Simulation summary

Within HSE, RbBa₂TaO₅ (rubidium barium tantalum oxide) (space group No. 71) (remark: doubtful) is found to have a hole mass (harmonic mean over directions) of 2.960 m_e. Within GGA-PBEsol, Sn₃P₄ (tin phosphide) (space group No. 215) is found to have a hole mass (harmonic mean over directions) of 0.371 m_e, a shear modulus (Hill average) of 29.46 GPa, a Young's modulus (Hill average) of 72.06 GPa, an elastic constant C11 of 69.86 GPa and an elastic constant C12 of 30.10 GPa. Sr₃Ca₂ZnN₃Cl₃ (space group No. 8) was studied in vdW-DF-cx (remark: doubtful), where its hole mass (harmonic mean over directions) equals 1.446 m_e. Within GGA-PBEsol, CdBe4S4Se (space group I-4m2) is found to have a hole mass (harmonic mean over directions) of 0.491 m_e, a shear modulus (Hill average) of 46.27 GPa, a Young's modulus (Hill average) of 117.5 GPa, an elastic constant C11 of 155.1 GPa and an elastic constant C12 of 31.08 GPa.